First-principles data

Ag3Cu (P4/nmm) by PBEsol (remark: without LO-TO splitting) => highest zone-center phonon frequency 219 cm-1
magnesium hafnium oxide (MgHf2O5) (Cmcm), (001) face, 15.5 Å film by r²SCAN+rVV10 => calculated smallest direct gap 4.362 eV
(110) intermetallic TiW3 surface (Fm-3m), 4.4 Å film by HSE06 (remark: doubtful: it includes the strain energy of another functional's geometry) => surface energy 3.19 J/m2
TiTaCo4Pt2 (Pmm2), neutral Co vacancy (site 1 of 4), 32-atom cell, from the pure elements by MACE-MPA-0 (machine-learned potential) => formation energy 1.85 eV
Ag3Al (R-3m) by SG4 (remark: doubtful: it includes the strain energy of another functional's geometry) => formation energy -0.04 eV/atom
WMo3S7Se (Cm), neutral selenium on the sulfur site (Se_S) (site 7 of 7), 24-atom cell by r²SCAN+D3(BJ) => mean outward shift of the defect site's first shell of neighbours 0.023 Å, largest shift of a host atom 0.033 Å
barium calcium selenide (BaCa4Se5) (C2/m) by r2SCAN (remark: doubtful) => mean electron effective mass 0.41 m_e
zirconium niobium carbide (Zr2Nb5C3) (R-3m) by r2SCAN => density of states within about 0.4 eV of the Fermi level 0.717 states/eV per atom
cadmium titanium nitride (CdTiN2) (Pna2_1) by PBEsol => formation energy -0.77 eV/atom
ruthenium silver fluoride (RuAgF6) (P-31c) by r2SCAN => formation energy -1.85 eV/atom
intermetallic ZrTiCo2Ni12 (I4/mmm) by PBEsol => density 8.910 g/cm³, mean distance to the nearest neighbour 2.444 Å, lattice constant a 7.105 Å, lattice constant c 7.098 Å, mean distance from Ti to its 12 nearest neighbours 2.516 Å, mean distance from Zr to its 12 nearest neighbours 2.572 Å
Sc3PtGa5 (P-62m) by PET-OMat-S (machine-learned potential) => elastic constant C44 76.09 GPa, Poisson's ratio (Hill average) 0.241, longitudinal speed of sound in a polycrystal 4.982 km/s, transverse speed of sound in a polycrystal 2.909 km/s, elastic Debye temperature 367.4 K
rhombohedral BaBiO3 (R-3), bismuth-site silver (Ag_Bi) (site 2 of 2), 1 in 6 by r2SCAN => lattice constant a 6.103 Å, lattice constant c 14.96 Å, mean distance from the doped site to its 6 nearest neighbours 2.273 Å, change in volume per atom -2.938 %
Na6CrFeSi2C2O14 (Pm) by HSE06 (remark: not the ground state; doubtful: it includes the strain energy of another functional's geometry) => energy of mixing from Na3CrSiCO7 and Na3FeSiCO7 in the P21/m structure 0.635 meV/atom
intermetallic TiNb3Ga2, slab cut parallel to the (010) plane, about 13 Å thick (on the ordered crystal's own axes), with Zn for the outermost Ga by r2SCAN => work function 3.89 eV
intermetallic Au8Sn (I4/mmm) by MS-B86bl => formation energy -0.03 eV/atom